formula & system & theory & remark & result \\
\hline
decomposition of chemisorbed OH into hydrogen and oxygen adatoms on Ir(211) pre-covered with 9.1 oxygen atoms per nm² & cell cross-section 1.09 nm^2 & optB88-vdW//rev-vdW-DF2 & not checked against measurements; the layer rearranges into a higher form than its reference, and a lower one may exist; the layer rearranges into a lower form than its reference; the layer has a lower arrangement that the search missed; the search may have missed a lower arrangement of the layer & reaction energy (each species adsorbed separately) 0.74 eV \\
AlN(000-1)-(2×2)-Al_ad, clean surface & reaction Al(CH3)3(g) → Al(CH3)2* + CH3* (dissociative adsorption; Al(CH3)2 goes to the N rest atom and CH3 to the Al adatom) at an adatom and the nearest rest atom (bare Al and bare N), periodic surface cell, 1.00 nm² & r2SCAN+rVV10 & not checked against measurements; other bonds change too & reaction energy (from the separated reactants to the product) -5.52 eV \\
the reaction cyclo[CCCCHCHCH]* → CCHCHCHCC* on Rh(100) & - & optB88-vdW//rev-vdW-DF2 & not checked against measurements & reaction energy (each species adsorbed separately) -1.32 eV \\
reaction Mo(cyclo[CCHCHCHCH])(Cp)* → Mo(Cp)* + cyclo[CCHCHCHCH]* on Mo(111) & - & optB88-vdW//rev-vdW-DF2 & this method puts whole depositions too far uphill; an adsorbate's ring lies on the surface, and has nearly left its metal & reaction energy (each species adsorbed separately) -0.36 eV \\
otherwise bare Ge(001)-(2×1) & reaction C3H7* → H* + C3H6(g) (β-hydride elimination; the group's β H atom goes to a surface Ge atom that is two bonds from its site) at the two atoms of one dimer (Ge-C3H7 and Ge-H), periodic surface cell, 2.56 nm² & RPBE//r2SCAN+rVV10 & not checked against measurements & reaction energy (to the separated products) 1.14 eV; reaction energy (to the adsorbed products, before desorption) 1.12 eV; desorption energy of the gaseous product 0.02 eV \\
Co(CO)₂(NO)* dissociation into Co(CO)(NO)* and CO* on Co(0001) & - & r2SCAN+rVV10//rev-vdW-DF2 & this method puts whole depositions too far uphill; a ligand is bound by another atom than usual & reaction energy (each species adsorbed separately) 0.09 eV \\
glassy SiO_x at x = 1.5 (Si₄₄O₆₆ structural model) & reaction Si-Si + HCl → Si-Cl + H-Si of one molecule with one Si-Si bond, at a 2.37 Å bond chosen as representative, where the Si under attack is bound to 3 O and 1 Si and the departing Si to 2 O and 2 Si, the latter's back bonds at 99°, 109° and 117° to the bond & r2SCAN on r2SCAN+rVV10 geometries & the same calculation in r2SCAN+rVV10 missed its lab check on reaction energies; the glass is a bond-switching model & reaction energy (from the free gas and the empty glass, negative if favourable) -0.29 eV \\
reaction ZrCp2Cl2* + SiI3* → ZrCp2Cl* + SiClI3* on Si-terminated ZrSi2(021) (axes c < a < b) & - & r2SCAN+rVV10//rev-vdW-DF2 & this method puts whole depositions too far uphill & reaction energy (each species adsorbed separately) 1.45 eV \\
h-La₂O₃(0001), bare & etch step *LaBr + *O + HBr(g) → *LaBr-Br + *O-H (HBr splitting its H-Br bond; once the site has reacted with 1 HBr), supercell cross-section 1.20 nm² & HSE06-D3(BJ)//r2SCAN+rVV10 & not checked against measurements; other bonds change too & reaction energy (from the separated reactants to the product, at the best site found) -2.06 eV \\
splitting of surface-bound SiHCl₃ into surface-bound SiHCl₂ and one chlorine adatom on the nickel/silicon-terminated (010) face of NiSi (b the shortest axis, c the longest) & - & r2SCAN+rVV10//rev-vdW-DF2 & not checked against measurements & reaction energy (each species adsorbed separately) -0.68 eV \\
otherwise unpassivated GaP(110) surface & reaction PHC(CH3)3* → PH* + H* + CH2C(CH3)2(g) (β-hydride elimination; the group's β H atom goes to a surface P atom that is bonded to its site) at two bonded surface atoms (Ga-PHC(CH3)3 and P-H), periodic surface cell, 1.25 nm² & r2SCAN+rVV10 & not checked against measurements & reaction energy (to the separated products) 1.72 eV; reaction energy (to the adsorbed products, before desorption) 1.25 eV; desorption energy of the gaseous product 0.47 eV \\
dissociation of adsorbed Si₃H₈ into adsorbed SiH₃SiH₂ and SiH₃ on the Si-terminated (111) surface of C54 TiSi₂ carrying 1.7 C₆H₆ per nm² & cell cross-section 1.82 nm^2 & r2SCAN+rVV10//rev-vdW-DF2 & not checked against measurements; a pose with a barely broken bond is lower; an adsorbed state may be short-lived; it may split as it lands & reaction energy (each species adsorbed separately) -0.69 eV \\
the reaction CH3OH* → CH2OH* + H* on Ru(0001) precovered with 5.9 CO per nm² & 1.02 nm² cell & optB88-vdW//rev-vdW-DF2 & not checked against measurements & reaction energy (each species adsorbed separately) 0.13 eV \\
clean (10-10) face of beta-Si₃N₄ & etch step ClF3(g) → ClF2 (on 2 N) + F (on 1 Si), with the surface's N-Si and N-Si parted (ClF3 breaking its Cl-F bond), supercell cross-section 1.32 nm² & RPBE//r2SCAN+rVV10 & not checked against measurements & reaction energy (from the separated reactants to the product) -4.57 eV \\
amorphous HfO₂ with an OH coverage of 6.7 nm⁻² & etch step *Hf + *OH + HCl(g) → *Hf-Cl + H2O(g) (HCl turning OH into H2O), 1.19 nm^2 surface supercell & HSE06-D3(BJ)//r2SCAN+rVV10 & not checked against measurements; one patch of a glass that a learned potential made & reaction energy (from the separated reactants to the separated products) 0.40 eV; reaction energy (from the separated reactants to the separated products, at the best site found) -0.80 eV; reaction energy (from the separated reactants to the adsorbed products, before desorption) -0.66 eV \\
dissociation of CH₃C(CH₂)(CH₃)N* into CH₃C(CH₂)CH₃* and N* on the Si-terminated Mo₃Si(110) surface precovered with 14.8 Si atoms/nm² & cell cross-section 1.35 nm^2 & RPBE//rev-vdW-DF2 & not checked against measurements; the surface itself rearranges; an adsorbed state may be short-lived; the layer rearranges into a higher form than its reference, and a lower one may exist; the layer rearranges into a lower form than its reference; the layer has a lower arrangement that the search missed & reaction energy (each species adsorbed separately) -0.36 eV \\